When GdPdPb in P-62m is calculated with r2SCAN meta-GGA, the density is 11.29 g/cm^3, the formation energy ΔE_cp relative to the most competing phases is -64 meV per atom, the cohesive energy is 4.42 eV/atom and the density of states at the Fermi energy is 0.40 per eV per atom.
When AgMnF3 in R3m is calculated with r2SCAN+U, the density is 4.80 g/cm^3 and the formation energy ΔE_cp relative to the most competing phases is 129 meV per atom.
When CsCo4S4I in Cmmm is calculated with r2SCAN meta-GGA (remark: the magnetic order is undecided), the maximum local moment m_max is 0.58 μB, the volume magnetization μ_0M is 0.12 T, the spin polarization ratio at the Fermi energy (absolute value) is 42 % and the FM stabilisation energy against the most favourable competing order is 0.0 meV per magnetic atom.
When CaHSI in P63mc is calculated with r2SCAN+rVV10, the volume is 27.0 Å³/atom.